{"formula": "amorphous InGaZnO₄ (a-InGaZnO₄)", "case": "O atom (of those within 4 Å) whose 1s level changes most at an O vacancy holding two H (charge 0)", "xc": "LAK ΔSCF on r²SCAN geometries", "remark": "not checked against measurements; a learned potential made the glass; some sites aren't minima in HSE06; some sites include a lasting rearrangement of the glass", "average O 1s chemical shift from the mean oxygen binding energy in the defect-free film (15 sites) [eV]": -0.14, "O 1s BE shift vs. the defect-free film's O mean (lowest of 15 sites) [eV]": -0.81, "shift in O 1s core-electron binding energy (ΔCEBE) from the O average of the film without defects, maximum of 15 sites [eV]": 1.22, "intersite spread in the chemical shift of the O 1s photoelectron binding energy (1σ, 15 sites) [eV]": 0.57}